Computed values

AgCu$_{2}$SbSe$_{4}$ (No. 82)
functional: DFT (r2SCAN)
shear modulus: 18 GPa
Young's modulus: 49 GPa

Sc$_{3}$SiSe$_{2}$ (No. 71)
functional: DFT (r2SCAN)
shear modulus: 57 GPa
Young's modulus: 140 GPa

strontium zincate (No. 62)
functional: r2SCAN+rVV10
shear modulus: 55 GPa
Young's modulus: 141 GPa

MgSn3 (Pm-3m)
functional: DFT (r2SCAN)
shear modulus: 12 GPa
Young's modulus: 34 GPa

Cu$_{8}$Ga (No. 139)
functional: DFT (r2SCAN)
shear modulus: 52 GPa
Young's modulus: 141 GPa

Li2InAlTe4 (I-4)
functional: DFT (r2SCAN)
shear modulus: 13 GPa
Young's modulus: 34 GPa

Zr$_{2}$CdN (No. 194)
functional: DFT (r2SCAN)
shear modulus: 77 GPa
Young's modulus: 193 GPa

BaSrZrSnO6 (F-43m)
functional: r2SCAN+rVV10
shear modulus: 101 GPa
Young's modulus: 252 GPa